Calculated properties

Ta2NbN3 in P-62c
functional: r2SCAN meta-GGA
density of states within about 0.4 eV of the Fermi level: 0.099 states/eV per atom

ordered Ge0.25Si0.75O2 in Immm, neutral Ge-on-Si antisite defect (Ge_Si) (site 2 of 2), 36-atom supercell, elemental reference states
functional: DFT (PBE)
remark: doubtful
formation energy: 3.22 eV